DFT results

At the PBEsol level, MnCo₄Pd₄ (space group I4/mmm) shows a lowest optical phonon at the zone centre (negative if imaginary) of 101.1 cm⁻¹.

According to r2SCAN+rVV10, TiSnPtS₆ (space group P3̄1c) (on the lattice of HfSnPtS6) has a mean distance to the nearest neighbour of 2.430 Å and a mean distance from the Ti site to its 6 nearest neighbours of 2.472 Å.

According to PBEsol, RbCuGe2 (space group P42/mmc) (remark: doubtful: it relaxed to a cell whose proportions differ from the given one's by over 8%; without LO-TO splitting) has a highest zone-center phonon of 422 cm⁻¹.

At the HSE06 level, WCo₄Al (space group F4̄3m) (remark: doubtful) shows a magnetic moment of 0.97 μB per atom.

According to PET-OMAD-S (machine-learned potential), MgCu₂PbSe₄ (space group I4̄) has a lowest optical phonon at the zone centre (negative if imaginary) of 53.04 cm⁻¹.

According to HSE06, Mg₂Pb₂SnSe₅ (space group I4/mmm) (at 4 GPa) has a calculated band gap of 0.32 eV.

According to AM05, GaSb (space group P42/mnm) has a volume of 30.5 Å³ per atom.

According to r2SCAN+rVV10, TiMnSe₄ (space group P2/m) has a density of states within about 0.2 eV of the Fermi level of 0.297 states/eV per atom, a spin polarisation near the Fermi level of 72.30 % and a largest spin moment on one atom of 3.356 μB.

At the PBEsol level, Fe2Co2Al3Si (space group P4/mmm) shows a lattice constant a of 2.815 Å, a lattice constant c of 11.23 Å, a density of 6.318 g/cm³, a mean distance to the nearest neighbour of 2.404 Å, a shortest distance from Fe to its first shell of neighbours of 2.420 Å and a longest distance from Fe to its first shell of neighbours of 2.453 Å.

According to HSE06, ordered Mg₀.₅Cd₀.₅S₀.₅Se₀.₅ (space group R3m) (-1.5% uniaxial strain along [0001]) has a lattice constant a of 4.199 Å, a lattice constant c of 40.32 Å, a density of 4.009 g/cm³, a mean distance to the nearest neighbour of 2.521 Å, a shortest distance from Mg to its first shell of neighbours of 2.436 Å and a longest distance from Mg to its first shell of neighbours of 2.561 Å.

According to MACE-MPA-0 (machine-learned potential), RbInAs (space group C2/m) has a formation energy of -0.40 eV per atom.

According to PET-OMat-S (machine-learned potential), MnPd9Au2 (space group P4/mmm) has a formation energy of -0.13 eV per atom.

According to MS-B86bl, In₆AlP₅Sb₂ (space group R3m) (-2.4% biaxial strain in the (0001) plane) has a volume of 26.9 Å³ per atom.

According to HSE12, LaRu2Zn2C (space group P4/mmm) (remark: without LO-TO splitting) has a highest zone-center phonon of 459 cm⁻¹.

According to MACE-MPA-0 (machine-learned potential), Fe5Ga7 (space group I4mm) (remark: without LO-TO splitting) has a highest zone-center phonon of 310 cm⁻¹.

According to SCAN+rVV10, PbPdPt₂O₆ (space group Cmmm) has a volume of 12.3 Å³ per atom.